* CdZn4S2Se3 (Imm2), (100) in-plane biaxial strain of -1%: GGA-PBEsol mean electron effective mass 0.11 electron masses
* Fe2Si (P-3m1), (0001) in-plane biaxial strain of -1%: GGA-PBEsol energy relative to the unstrained cell 3.809 meV/atom, mean in-plane stress, positive in tension -5.721 GPa
* Sc3O (P6322), (0001) in-plane biaxial strain of +1.5%: LDA calculated band gap 0.00 eV
* VCo3Ni2 (C2/m): GGA-PBEsol (remark: doubtful) calculated band gap 0.00 eV
* MnCo4Al5 (P4/mmm): r²SCAN (remark: doubtful) net magnetic moment 0.17 μB per atom
* K5AuAs2 (R-3m): MACE-MPA-0 (machine-learned potential) lowest optical phonon at the zone centre (negative if imaginary) 44.98 cm⁻¹
* KAu2P (I-42d), (001) in-plane biaxial strain of +0.75%: r²SCAN lattice constant a 5.837 Å, lattice constant c 14.49 Å, density 6.243 g/cm³, mean distance to the nearest neighbour 2.648 Å, shortest distance from K to its first shell of neighbours 3.595 Å, longest distance from K to its first shell of neighbours 4.127 Å
* MoPt4 (I4/mmm): TM density of states within about 0.2 eV of the Fermi level 0.999 states/eV per atom
* In4Ga2Te3Se3 (P3m1), P = 2 GPa: r2SCAN+D4 volume 29.1 Å³ per atom
* SrInVF6 (P312), keeping the CaInVF6 lattice: HSE06 largest spin moment on one atom 1.863 μB
* Y3Cu4Ge4 (Immm): MACE-MPA-0 (machine-learned potential) formation energy -0.65 eV per atom
* Cs2TlPO4 (Imm2): WC formation energy -1.94 eV per atom